Relaxed structures from a DFT study of atomic H adsorbed on Si-terminated IrSi(011) (axes b < a < c) precovered with 2.5 Cl per nm²

They can include metastable forms and reference structures, such as a clean host or a free molecule. Learned potentials proposed many of the starting structures, and made any amorphous part.

A slab (Cl4HIr48Si48), relaxed in rev-vdW-DF2 with the first 48 atoms held:
101
Lattice="13.176 0 0 -5.5698 11.9409 0 0 0 22.5" pbc="T T F"
Si 6.923 2.416 6
Si -0.296 2.818 6
Si 2.237 5.401 6
Si 8.194 5.803 6
Si -2.449 8.386 6
Si 3.507 8.788 6
Si 6.04 11.371 6
Si -1.179 11.774 6
Ir 0.398 0.6 6.788
Ir 4.62 2.107 6.788
Ir 8.888 3.585 6.788
Ir -0.066 5.092 6.788
Ir 4.201 6.571 6.788
Ir 8.423 8.078 6.788
Ir -0.485 9.556 6.788
Ir 3.737 11.063 6.788
Ir 6.696 0.194 7.05
Ir 10.963 1.672 7.05
Ir 2.009 3.179 7.05
Ir 6.277 4.657 7.05
Ir -2.677 6.164 7.05
Ir 1.59 7.643 7.05
Ir 5.812 9.15 7.05
Ir -3.096 10.628 7.05
Si 2.703 0.961 7.837
Si 8.66 1.364 7.837
Si 11.193 3.947 7.837
Si 3.973 4.349 7.837
Si 6.506 6.932 7.837
Si -0.713 7.334 7.837
Si 1.82 9.917 7.837
Si 7.777 10.319 7.837
Si 12.434 0.724 8.916
Si 5.215 1.126 8.916
Si 7.747 3.709 8.916
Si 0.528 4.111 8.916
Si 3.061 6.694 8.916
Si 9.018 7.096 8.916
Si -1.625 9.68 8.916
Si 4.331 10.082 8.916
Ir 10.131 0.415 9.704
Ir 1.222 1.894 9.704
Ir 5.444 3.401 9.704
Ir 9.712 4.879 9.704
Ir 0.758 6.386 9.704
Ir 5.025 7.864 9.704
Ir -3.929 9.371 9.704
Ir 0.339 10.849 9.704
Ir 7.513 1.499 9.903
Ir -1.379 2.96 9.88
Ir 2.824 4.486 9.899
Ir 7.112 5.946 9.883
Ir -1.856 7.47 9.907
Ir 2.424 8.933 9.882
Ir 6.626 10.449 9.893
Ir -2.268 11.922 9.931
Si 3.505 2.282 10.712
Si 9.501 2.643 10.709
Si -1.174 5.247 10.721
Si 4.813 5.63 10.712
Si 7.316 8.234 10.713
Si 0.129 8.613 10.714
Si 2.629 11.222 10.724
Si -4.583 11.608 10.699
Si 0.09 2.118 11.876
Si 6.084 2.475 11.915
Si 8.579 5.087 11.883
Si 1.392 5.468 11.916
Si 3.885 8.077 11.883
Si -3.292 8.428 11.894
Si -0.784 11.057 11.872
Si 5.204 11.434 11.913
Ir 6.833 0.243 12.54
Ir 10.965 1.827 12.501
Ir 2.146 3.24 12.539
Ir 6.268 4.811 12.503
Ir -2.54 6.208 12.535
Ir 1.582 7.801 12.511
Ir 5.944 9.196 12.511
Ir -3.065 10.707 12.61
Ir 4.162 1.312 12.722
Ir 8.344 2.818 12.743
Ir 3.654 5.808 12.743
Ir 7.969 7.284 12.742
Ir 7.476 11.775 12.747
Ir -0.516 4.307 12.757
Ir -1.016 8.782 12.755
Ir 3.292 10.278 12.753
Si 1.822 1.035 13.385
Si 10.325 3.986 13.409
Si 5.637 6.975 13.399
Si 0.962 9.963 13.41
Si 9.07 0.617 13.59
Si 4.378 3.594 13.584
Si -0.306 6.581 13.597
Si 8.15 9.554 13.604
H -2.732 10.545 14.165
Cl 9.288 0.562 15.657
Cl 4.594 3.517 15.65
Cl -0.099 6.526 15.666
Cl 8.209 9.489 15.686

A slab (Cl4HIr48Si48), relaxed in rev-vdW-DF2 with the first 48 atoms held:
101
Lattice="13.176 0 0 -5.5698 11.9409 0 0 0 22.5" pbc="T T F"
Si 6.923 2.416 6
Si -0.296 2.818 6
Si 2.237 5.401 6
Si 8.194 5.803 6
Si -2.449 8.386 6
Si 3.507 8.788 6
Si 6.04 11.371 6
Si -1.179 11.774 6
Ir 0.398 0.6 6.788
Ir 4.62 2.107 6.788
Ir 8.888 3.585 6.788
Ir -0.066 5.092 6.788
Ir 4.201 6.571 6.788
Ir 8.423 8.078 6.788
Ir -0.485 9.556 6.788
Ir 3.737 11.063 6.788
Ir 6.696 0.194 7.05
Ir 10.963 1.672 7.05
Ir 2.009 3.179 7.05
Ir 6.277 4.657 7.05
Ir -2.677 6.164 7.05
Ir 1.59 7.643 7.05
Ir 5.812 9.15 7.05
Ir -3.096 10.628 7.05
Si 2.703 0.961 7.837
Si 8.66 1.364 7.837
Si 11.193 3.947 7.837
Si 3.973 4.349 7.837
Si 6.506 6.932 7.837
Si -0.713 7.334 7.837
Si 1.82 9.917 7.837
Si 7.777 10.319 7.837
Si 12.434 0.724 8.916
Si 5.215 1.126 8.916
Si 7.747 3.709 8.916
Si 0.528 4.111 8.916
Si 3.061 6.694 8.916
Si 9.018 7.096 8.916
Si -1.625 9.68 8.916
Si 4.331 10.082 8.916
Ir 10.131 0.415 9.704
Ir 1.222 1.894 9.704
Ir 5.444 3.401 9.704
Ir 9.712 4.879 9.704
Ir 0.758 6.386 9.704
Ir 5.025 7.864 9.704
Ir -3.929 9.371 9.704
Ir 0.339 10.849 9.704
Ir 7.516 1.498 9.905
Ir -1.375 2.961 9.877
Ir 2.82 4.484 9.875
Ir 7.111 5.95 9.907
Ir -1.853 7.47 9.906
Ir 2.426 8.932 9.881
Ir 6.625 10.451 9.872
Ir -2.27 11.923 9.951
Si 3.498 2.285 10.704
Si 9.51 2.639 10.712
Si -1.169 5.243 10.718
Si 4.806 5.633 10.72
Si 7.307 8.239 10.698
Si 0.135 8.61 10.72
Si 2.633 11.218 10.723
Si -4.588 11.619 10.709
Si 0.133 2.096 11.913
Si 6.122 2.46 11.886
Si 8.577 5.077 11.884
Si 1.4 5.481 11.915
Si 3.915 8.055 11.913
Si -3.25 8.419 11.871
Si -0.782 11.055 11.875
Si 5.208 11.448 11.915
Ir 6.84 0.241 12.539
Ir 10.98 1.832 12.51
Ir 2.159 3.261 12.517
Ir 6.26 4.802 12.529
Ir -2.537 6.204 12.525
Ir 1.591 7.806 12.522
Ir 5.944 9.216 12.484
Ir 4.155 1.303 12.719
Ir -0.504 4.298 12.748
Ir 3.668 5.834 12.748
Ir 7.951 7.264 12.735
Ir 3.3 10.269 12.748
Ir -3.058 10.717 12.659
Ir 8.362 2.817 12.751
Ir -1.005 8.784 12.768
Ir 7.488 11.8 12.752
Si 4.386 3.588 13.399
Si 10.342 3.99 13.404
Si 8.145 9.547 13.354
Si 0.975 9.967 13.411
Si 9.079 0.608 13.59
Si 1.843 1.04 13.582
Si -0.3 6.573 13.595
Si 5.646 6.986 13.585
H -2.676 10.57 14.208
Cl 9.305 0.544 15.657
Cl 1.693 1.224 15.65
Cl -0.094 6.508 15.665
Cl 5.518 7.165 15.652

A slab (Cl4HIr48Si48), relaxed in rev-vdW-DF2 with the first 48 atoms held:
101
Lattice="13.176 0 0 -5.5698 11.9409 0 0 0 22.5" pbc="T T F"
Si 6.923 2.416 6
Si -0.296 2.818 6
Si 2.237 5.401 6
Si 8.194 5.803 6
Si -2.449 8.386 6
Si 3.507 8.788 6
Si 6.04 11.371 6
Si -1.179 11.774 6
Ir 0.398 0.6 6.788
Ir 4.62 2.107 6.788
Ir 8.888 3.585 6.788
Ir -0.066 5.092 6.788
Ir 4.201 6.571 6.788
Ir 8.423 8.078 6.788
Ir -0.485 9.556 6.788
Ir 3.737 11.063 6.788
Ir 6.696 0.194 7.05
Ir 10.963 1.672 7.05
Ir 2.009 3.179 7.05
Ir 6.277 4.657 7.05
Ir -2.677 6.164 7.05
Ir 1.59 7.643 7.05
Ir 5.812 9.15 7.05
Ir -3.096 10.628 7.05
Si 2.703 0.961 7.837
Si 8.66 1.364 7.837
Si 11.193 3.947 7.837
Si 3.973 4.349 7.837
Si 6.506 6.932 7.837
Si -0.713 7.334 7.837
Si 1.82 9.917 7.837
Si 7.777 10.319 7.837
Si 12.434 0.724 8.916
Si 5.215 1.126 8.916
Si 7.747 3.709 8.916
Si 0.528 4.111 8.916
Si 3.061 6.694 8.916
Si 9.018 7.096 8.916
Si -1.625 9.68 8.916
Si 4.331 10.082 8.916
Ir 10.131 0.415 9.704
Ir 1.222 1.894 9.704
Ir 5.444 3.401 9.704
Ir 9.712 4.879 9.704
Ir 0.758 6.386 9.704
Ir 5.025 7.864 9.704
Ir -3.929 9.371 9.704
Ir 0.339 10.849 9.704
Ir 7.515 1.499 9.904
Ir -1.377 2.964 9.884
Ir 2.826 4.485 9.905
Ir 7.11 5.945 9.874
Ir -1.86 7.471 9.9
Ir 2.426 8.938 9.883
Ir -2.258 11.916 9.878
Ir 6.635 10.45 9.951
Si 3.509 2.266 10.725
Si 9.501 2.647 10.716
Si -1.18 5.254 10.724
Si 4.812 5.631 10.697
Si 7.338 8.222 10.712
Si 0.125 8.617 10.71
Si 2.624 11.222 10.73
Si -4.543 11.604 10.703
Si 0.09 2.125 11.885
Si 6.081 2.468 11.915
Si 8.58 5.106 11.883
Si 1.387 5.468 11.914
Si 3.882 8.094 11.87
Si -3.291 8.461 11.915
Si -0.788 11.075 11.884
Si 5.188 11.453 11.904
Ir 6.832 0.249 12.548
Ir 10.958 1.845 12.514
Ir 2.146 3.239 12.539
Ir 6.271 4.804 12.479
Ir -2.55 6.229 12.537
Ir 1.581 7.808 12.502
Ir -3.096 10.799 12.509
Ir 8.34 2.833 12.746
Ir 3.653 5.808 12.731
Ir -1.033 8.802 12.742
Ir 5.88 9.234 12.668
Ir 7.46 11.789 12.713
Ir 4.169 1.327 12.758
Ir -0.52 4.32 12.759
Ir 7.963 7.309 12.762
Ir 3.276 10.298 12.774
Si 1.827 1.018 13.403
Si 10.32 4.007 13.407
Si 5.641 6.944 13.359
Si 0.945 9.967 13.413
Si 9.063 0.639 13.599
Si 4.382 3.608 13.588
Si -0.312 6.601 13.594
Si 8.206 9.589 13.585
H 5.58 9.512 14.217
Cl 9.291 0.581 15.666
Cl 4.59 3.577 15.657
Cl -0.104 6.555 15.662
Cl 8.438 9.54 15.653

A slab (Cl4HIr48Si48), relaxed in rev-vdW-DF2 with the first 48 atoms held:
101
Lattice="13.176 0 0 -5.5698 11.9409 0 0 0 22.5" pbc="T T F"
Si 6.923 2.416 6
Si -0.296 2.818 6
Si 2.237 5.401 6
Si 8.194 5.803 6
Si -2.449 8.386 6
Si 3.507 8.788 6
Si 6.04 11.371 6
Si -1.179 11.774 6
Ir 0.398 0.6 6.788
Ir 4.62 2.107 6.788
Ir 8.888 3.585 6.788
Ir -0.066 5.092 6.788
Ir 4.201 6.571 6.788
Ir 8.423 8.078 6.788
Ir -0.485 9.556 6.788
Ir 3.737 11.063 6.788
Ir 6.696 0.194 7.05
Ir 10.963 1.672 7.05
Ir 2.009 3.179 7.05
Ir 6.277 4.657 7.05
Ir -2.677 6.164 7.05
Ir 1.59 7.643 7.05
Ir 5.812 9.15 7.05
Ir -3.096 10.628 7.05
Si 2.703 0.961 7.837
Si 8.66 1.364 7.837
Si 11.193 3.947 7.837
Si 3.973 4.349 7.837
Si 6.506 6.932 7.837
Si -0.713 7.334 7.837
Si 1.82 9.917 7.837
Si 7.777 10.319 7.837
Si 12.434 0.724 8.916
Si 5.215 1.126 8.916
Si 7.747 3.709 8.916
Si 0.528 4.111 8.916
Si 3.061 6.694 8.916
Si 9.018 7.096 8.916
Si -1.625 9.68 8.916
Si 4.331 10.082 8.916
Ir 10.131 0.415 9.704
Ir 1.222 1.894 9.704
Ir 5.444 3.401 9.704
Ir 9.712 4.879 9.704
Ir 0.758 6.386 9.704
Ir 5.025 7.864 9.704
Ir -3.929 9.371 9.704
Ir 0.339 10.849 9.704
Ir 7.514 1.5 9.901
Ir -1.375 2.962 9.881
Ir 2.829 4.49 9.903
Ir 7.119 5.95 9.877
Ir -1.86 7.474 9.887
Ir 2.427 8.939 9.889
Ir 6.632 10.459 9.903
Ir -2.259 11.92 9.884
Si 3.51 2.27 10.724
Si 9.508 2.645 10.71
Si -1.185 5.256 10.716
Si 4.82 5.632 10.71
Si 7.316 8.237 10.72
Si 0.129 8.614 10.724
Si 2.628 11.224 10.736
Si -4.553 11.599 10.717
Si 0.095 2.118 11.88
Si 6.087 2.488 11.915
Si 8.642 5.082 11.94
Si 1.399 5.483 11.927
Si 3.901 8.102 11.889
Si -3.278 8.477 11.915
Si -0.78 11.079 11.891
Si 5.208 11.453 11.922
Ir 6.844 0.259 12.548
Ir 10.956 1.856 12.499
Ir 2.148 3.25 12.535
Ir 6.293 4.829 12.494
Ir -2.511 6.254 12.512
Ir 1.594 7.815 12.523
Ir 5.968 9.215 12.54
Ir -3.091 10.808 12.523
Ir 8.347 2.833 12.713
Ir -0.527 4.304 12.729
Ir 3.668 5.824 12.744
Ir 7.999 7.295 12.745
Ir 7.466 11.798 12.748
Ir 4.178 1.339 12.757
Ir -1.021 8.812 12.761
Ir 3.307 10.3 12.771
Si 1.842 1.03 13.407
Si 5.659 6.99 13.388
Si 0.964 9.979 13.41
Si 9.082 0.653 13.599
Si 4.392 3.623 13.584
Si 10.341 4.001 13.618
Si -0.318 6.585 13.595
Si 8.194 9.582 13.593
H 10.204 4.135 15.104
Cl 9.262 0.625 15.669
Cl 4.61 3.58 15.651
Cl -0.113 6.529 15.662
Cl 8.396 9.531 15.661
